Simulation summary

| formula | system | method | remark | isotropic ⁶⁹Ga hyperfine coupling [MHz] | principal ⁶⁹Ga hyperfine value (smallest in size) [MHz] | principal ⁶⁹Ga hyperfine value (middle in size) [MHz] | principal ⁶⁹Ga hyperfine value (largest in size) [MHz] |
|---|---|---|---|---|---|---|---|
| a-Ga<sub>2</sub>O<sub>3</sub> | Ga atom (neighbours O at 1.86, 1.91, 1.91 and 1.92 Å; nearest metal Ga at 2.82 Å; 1.78 Å from the defect) at an O vacancy with one H 2.9 Å away (charge 0; as H on metal; the missing O was bonded to 3 Ga; the metals nearest to the vacant site are Ga at 1.4 Å, Ga at 1.8 Å, Ga at 2.6 Å, Ga at 3.4 Å and Ga at 3.5 Å) | HSE06 on r²SCAN geometries | not checked against measurements; a learned potential made the glass; this method's Ga and In couplings were 30 to 70% too small in two measured radicals; the isotropic part lacks core polarization; this form is never the stable one in HSE06 | 344 | 312 | 319 | 402 |